First-principles data

compound; case; functional; remark; transition-state energy (relative to the separated reactants) [eV]
bare Ru(0001); "reaction Co(iPr-amd)2 → C16H33CoN4* + H* (by C-H scission; Co(iPr-amd)2 = bis(N,N'-diisopropylacetamidinato)cobalt), 1.57 nm² cell"; RPBE//r2SCAN+rVV10; r2SCAN+rVV10 missed its lab check on barriers; 2.08